DFT results

When Li4Nb4SO7 (Cm) (+2.25% biaxial strain in the (001) plane, other dimensions held) is calculated with HSE06, the calculated Eg^dir is 2.166 eV. When intermetallic MnCu2Zn (P4/mmm) (-1% biaxial strain in the (001) plane) is calculated with HSE06, the average DOS within approximately ±0.4 eV of the Fermi level is 0.280 states/eV per atom and the maximum site-projected spin moment is 4.166 μB. We ran TM on intermetallic BaMg6Cu2Au2 (Amm2) (on the lattice of BaMg6Ag2Au2) and found that its average DOS within approximately ±0.4 eV of the Fermi level is 0.544 states/eV per atom. We ran SevenNet-l3i5 (machine-learned potential) on nickel chromium tin oxide (NiCr2SnO6) (R3) (-1.5% biaxial strain in the (11-20) plane) and found that its V/N is 10.7 Å^3/atom. We ran r2SCAN+rVV10 on intermetallic Pt2Ni (P-3m1) and found that its V/N is 14.0 Å^3/atom. When intermetallic Rh5Co (P-3m1) (+0.5% biaxial strain in the (0001) plane) is calculated with PBEsol, the magnetic moment is 0.32 μB per atom. When calcium chromium hydride (CaCrH6) (R-3) is calculated with r2SCAN (remark: doubtful: two programs disagree under PBEsol), the ρ is 2.400 g/cm^3 and the a-axis length is 5.240 angstrom. When lanthanum iridium platinum silicide (LaIrPtSi2) (P4/nmm) is calculated with SevenNet-l3i5 (machine-learned potential), the G_VRH is 50.16 GPa, the Young's modulus E in the Hill approximation is 135.2 GPa, the elastic constant C11 is 211.1 GPa, the elastic constant C12 is 114.5 GPa, the elastic constant C13 is 121.3 GPa and the elastic constant C33 is 194.5 GPa.